Simulation summary

- B2NP (R3m), +2.4% uniaxial strain along [0001]: rev-vdW-DF2 strain-induced change in total energy 8.786 meV/atom, uniaxial stress (tension positive) 12.97 GPa
- wurtzite mercury telluride (P63mc): PBEsol unit-cell edge length a 4.609 Å, unit-cell edge length c 7.561 Å, mass density 7.835 g/cm³, avg. NN distance r_NN 2.825 Å, shortest distance between mercury and a neighbouring atom 2.825 Å [measured: HgTe (F-43m): density 8.17 g/cm³]
- TiVO4 (Pmn21): LDA largest local magnetic moment (spin contribution) 0.884 μ_B
- PtPdSe2S2 (P21), +3% uniaxial strain along [100], other dimensions held: HSE06 calculated band gap 0.9 eV